Calculated properties

| crystal | symmetry | case | functional | remark | result |
|---|---|---|---|---|---|
| Al4HfZr2C6 | R-3m | - | DFT (r2SCAN) | - | density of states within about 0.4 eV of the Fermi energy 0.145 states/eV per atom |
| orthorhombic ZnNiRuHf | Pmmm | Ti substituting for Hf, 25% Ti doping | DFT (LDA) | - | density of states within about 0.4 eV of the Fermi energy 0.292 states/eV per atom |
| tetragonal Zr4GeSi | P4/mcc | - | DFT (r2SCAN) | - | density of states within about 0.4 eV of the Fermi energy 0.498 states/eV per atom |
| AlCr4B6 MAB phase | - | - | r2SCAN+rVV10 | - | density of states within about 0.4 eV of the Fermi energy 0.435 states/eV per atom |
| rock-salt TiN | Fm-3m | Sc substituting for Ti, 12.5% Sc | hybrid DFT (HSE06) | - | density of states within about 0.4 eV of the Fermi energy 0.316 states/eV per atom |
| hexagonal YSi2 | - | Na substituting for Si, 4.17% Na doping | BEEF-vdW | - | density of states within about 0.4 eV of the Fermi energy 0.473 states/eV per atom |
| orthorhombic Ni3CuAu5 | Fmm2 | - | DFT (r2SCAN) | - | density of states within about 0.4 eV of the Fermi energy 1.006 states/eV per atom |
| tetragonal Pd2YMg | P4/mmm | - | mBEEF | - | density of states within about 0.4 eV of the Fermi energy 0.392 states/eV per atom |
| trigonal PtSnS3Te | P3m1 | neutral Te vacancy defect, 24-atom supercell | hybrid DFT (HSE06) | - | density of states within about 0.4 eV of the Fermi energy 0.216 states/eV per atom |
| tetragonal Ni3PtFe2V2 | I4mm | - | vdW-DF2 | - | density of states within about 0.4 eV of the Fermi energy 0.976 states/eV per atom; spin polarisation near the Fermi level -7.37 %; largest local magnetic moment (spin contribution) 2.410 Bohr magnetons |
| Hf2BN | P21/m | - | DFT (r2SCAN) | - | density of states within about 0.4 eV of the Fermi energy 0.268 states/eV per atom |
| orthorhombic Al2GaNiRh2Ti3 | Amm2 | neutral N interstitial, 27-atom supercell | DFT (r2SCAN) | - | density of states within about 0.4 eV of the Fermi energy 0.490 states/eV per atom |
| gamma-AlTi | P4/mmm | Rh substituting for Ti, 6.25% Rh doping | hybrid DFT (HSE06) | - | density of states within about 0.4 eV of the Fermi energy 0.564 states/eV per atom |
| trigonal WNbSi3C5 | P3m1 | neutral Cu interstitial, 40-atom supercell | hybrid DFT (HSE06) | doubtful: the cells may differ in a second way, such as a distortion that only some of them made, so their differences needn't come from the stated change | density of states within about 0.4 eV of the Fermi energy 0.144 states/eV per atom |
| orthorhombic Zn4AgLa2Ge3 | C222 | Al substituting for Ge (4-fold site), substitution level 1/9 | hybrid DFT (HSE06) | - | density of states within about 0.4 eV of the Fermi energy 0.240 states/eV per atom |
| Ti3Nb13 | Amm2 | Mo substituting for Ti (next to 12 Nb and 2 Ti), 1 in 6 | hybrid DFT (HSE06) | - | density of states within about 0.4 eV of the Fermi energy 1.149 states/eV per atom |
| tetragonal ZnPdYGe2 | I-4m2 | Sb substituting for Ge, substitution level 1/10 | hybrid DFT (HSE06) | - | density of states within about 0.4 eV of the Fermi energy 0.173 states/eV per atom |
| tetragonal Ni2TiSc | P4/mmm | Pt substituting for Ni, 12.5% Pt doping | DFT (PBEsol) | - | density of states within about 0.4 eV of the Fermi energy 0.975 states/eV per atom |
| Si4C3Ge | Pmn21 | P substituting for C (site 1 of 3), 1 in 12 | DFT (LDA) | - | density of states within about 0.4 eV of the Fermi energy 0.145 states/eV per atom |
| cubic IrGe2 | Fm-3m | neutral Ir vacancy defect, 24-atom supercell | hybrid DFT (HSE06) | - | density of states within about 0.4 eV of the Fermi energy 0.373 states/eV per atom |
| tetragonal Sn2Ni4Sm | I4/mcm | - | DFT (r2SCAN) | - | density of states within about 0.4 eV of the Fermi energy 1.049 states/eV per atom; spin polarisation near the Fermi level 36.13 %; largest local magnetic moment (spin contribution) 5.533 Bohr magnetons |
| hexagonal In5Sr | P6/mmm | - | DFT (r2SCAN) | doubtful | density of states within about 0.4 eV of the Fermi energy 0.536 states/eV per atom |
| RhCoNiAl3 | P4mm | Cu substituting for Rh, 1 in 4 | DFT (PBEsol) | - | density of states within about 0.4 eV of the Fermi energy 0.464 states/eV per atom; spin polarisation near the Fermi level 3.08 %; largest local magnetic moment (spin contribution) 0.323 Bohr magnetons |
| L12 Pd3Ti | - | As substituting for Pd, substitution level 1/24 | hybrid DFT (HSE06) | - | density of states within about 0.4 eV of the Fermi energy 0.584 states/eV per atom |